Pd–Ir pair (neutral atoms, isolated), lowest electronic state found, relative to the separate atoms by scalar-relativistic ωB97M-V (remark: not checked against measurements; lacks spin-orbit coupling, which matters here) -> pair potential V(r) at r = 1.8 Å 4.026 eV, pair potential V(r) at r = 2 Å 0.102 eV, pair potential V(r) at r = 2.2 Å -1.158 eV
Ar–Lu pair (neutral atoms, isolated), lowest electronic state found, relative to the separate atoms by scalar-relativistic MP2 (remark: not checked against measurements) -> pair potential V(r) at r = 2.8 Å 0.343 eV
Rb–I pair (neutral atoms, isolated), lowest electronic state found, relative to the separate atoms by scalar-relativistic Hartree-Fock (remark: not checked against measurements) -> pair potential V(r) at r = 1.3 Å 90.69 eV, pair potential V(r) at r = 1.4 Å 65.18 eV, pair potential V(r) at r = 1.5 Å 47.09 eV, pair potential V(r) at r = 1.6 Å 34.52 eV, pair potential V(r) at r = 1.8 Å 18.84 eV, pair potential V(r) at r = 2 Å 9.519 eV
Si–Ca pair (neutral atoms, isolated), lowest electronic state found, relative to the separate atoms by scalar-relativistic CCSD(T) (remark: not checked against measurements) -> pair potential V(r) at r = 0.45 Å 897.6 eV, pair potential V(r) at r = 0.5 Å 667.9 eV, pair potential V(r) at r = 0.6 Å 399.8 eV, pair potential V(r) at r = 0.7 Å 261.1 eV, pair potential V(r) at r = 0.8 Å 180.9 eV, pair potential V(r) at r = 0.9 Å 123.6 eV
Cr–In pair (neutral atoms, isolated), lowest electronic state found, relative to the separate atoms by scalar-relativistic r²SCAN (remark: not checked against measurements) -> pair potential V(r) at r = 2 Å 1.944 eV, pair potential V(r) at r = 2.2 Å 0.295 eV, pair potential V(r) at r = 2.4 Å -0.478 eV, pair potential V(r) at r = 2.6 Å -0.897 eV
Fe–Ag pair (neutral atoms, isolated), lowest electronic state found, relative to the separate atoms by scalar-relativistic LDA (remark: not checked against measurements) -> pair potential V(r) at r = 2.2 Å -1.839 eV
Br–Mo pair (neutral atoms, isolated), lowest electronic state found, relative to the separate atoms by scalar-relativistic CCSD(T) (remark: not checked against measurements) -> pair potential V(r) at r = 1.6 Å 12.23 eV, pair potential V(r) at r = 1.8 Å 3.014 eV, pair potential V(r) at r = 2 Å -1.177 eV, pair potential V(r) at r = 2.2 Å -2.833 eV
Hf–Pb pair (neutral atoms, isolated), lowest electronic state found, relative to the separate atoms by scalar-relativistic CCSD(T) (remark: not checked against measurements; lacks spin-orbit coupling, which matters here) -> pair potential V(r) at r = 1.2 Å 142.6 eV, pair potential V(r) at r = 1.3 Å 95.04 eV, pair potential V(r) at r = 1.4 Å 63.56 eV, pair potential V(r) at r = 1.5 Å 42.38 eV, pair potential V(r) at r = 1.6 Å 27.87 eV, pair potential V(r) at r = 1.8 Å 11.23 eV
He–Al pair (neutral atoms, isolated), lowest electronic state found, relative to the separate atoms by scalar-relativistic LDA (remark: not checked against measurements) -> pair potential V(r) at r = 2 Å 0.255 eV, pair potential V(r) at r = 2.2 Å 0.108 eV, pair potential V(r) at r = 2.4 Å 0.030 eV, pair potential V(r) at r = 2.6 Å -0.008 eV, pair potential V(r) at r = 2.8 Å -0.023 eV
Cs–Lu pair (neutral atoms, isolated), lowest electronic state found, relative to the separate atoms by scalar-relativistic PBE0 (remark: not checked against measurements) -> pair potential V(r) at r = 2.6 Å 0.960 eV, pair potential V(r) at r = 2.8 Å 0.322 eV, pair potential V(r) at r = 3 Å -0.027 eV, pair potential V(r) at r = 3.25 Å -0.224 eV
Ag–Re pair (neutral atoms, isolated), lowest electronic state found, relative to the separate atoms by scalar-relativistic LDA (remark: not checked against measurements; lacks spin-orbit coupling, which matters here) -> pair potential V(r) at r = 1.8 Å 5.720 eV, pair potential V(r) at r = 2 Å 1.045 eV, pair potential V(r) at r = 2.2 Å -0.858 eV, pair potential V(r) at r = 2.4 Å -1.488 eV
P–Os pair (neutral atoms, isolated), lowest electronic state found, relative to the separate atoms by scalar-relativistic PBE0 (remark: not checked against measurements) -> pair potential V(r) at r = 0.25 Å 10546.4 eV, pair potential V(r) at r = 0.3 Å 6728.9 eV, pair potential V(r) at r = 0.35 Å 4510.1 eV, pair potential V(r) at r = 0.4 Å 3131.9 eV, pair potential V(r) at r = 0.45 Å 2217.2 eV, pair potential V(r) at r = 0.5 Å 1595.7 eV